| compound | space group | system | method | isomer shift (IS) at the Sn site relative to CaSnO3 or SnO2 [mm/s] | quadrupole splitting ΔE_Q of Sn [mm/s] | V_zz(Sn) [×10²¹ V/m²] | EFG asymmetry (Sn) |
|---|---|---|---|---|---|---|---|
| La2PdSn | Amm2 | 119Sn Mössbauer spectrum | r2SCAN | 1.88 | -0.58 | 6.11 | 0.96 |